Computed values

compound  space group  theory  frequency of the lowest Γ-point optical mode (negative values denote imaginary frequencies) [1/cm]
InGaAt6  C2  rVV10  23.83